According to ωB97X-D3(BJ), the gas-phase ligand exchange Ir(EtCp)(CO)2 + Al(CH3)3 → Ir(CH3)(CO)2 + Al(EtCp)(CH3)2 has an Ir-C bond length in the first product (bond formed by the reaction) of 2.06 Å, an Ir–C Mayer bond order in the first product (new bond) of 0.90, a partial atomic charge (Hirshfeld) on Ir in product 1 of 0.12 e, a distance between the newly bonded Al and C atoms in the second product of 2.25 Å, a Mayer bond order (MBO) of the newly formed Al–C bond in the second product of 1.87 and a Hirshfeld partial charge q(Al) in the second product of 0.48 e. At the ωB97X-D3(BJ) level, the transition state of the gas-phase protolysis Ir(EtCp)(CO)2 + HI → IrI(CO)2 + EtCpH (singlet path; EtCpH: 1-ethylcyclopentadiene) shows a breaking Ir–C bond length of 2.23 Å, a MBO of the breaking Ir–C bond of 1.71, a breaking H–I bond length of 2.11 Å, a MBO of the breaking H–I bond of 0.44, an incipient Ir–I bond distance of 3.76 Å and a MBO(Ir···I) for the bond being formed of 0.11. At the ωB97X-D3(BJ) level, the transition state of the gas-phase silylation Ir(cod)Cp + SiH4 → Ir(SiH3)(cod) + CpH (singlet path, step 1 of 2; cod: 1,5-cyclooctadiene) shows a d(Ir–C) for the bond broken by the reaction of 2.18 Å, an Ir-C MBO (bond broken on reaction) of 1.58, a d(H–Si) for the bond broken by the reaction of 1.50 Å, a H-Si MBO (bond broken on reaction) of 0.81, a r_Ir–Si (bond formed during the reaction) of 2.99 Å and a Mayer bond order (MBO) of the Ir–Si bond created during the reaction of 0.18.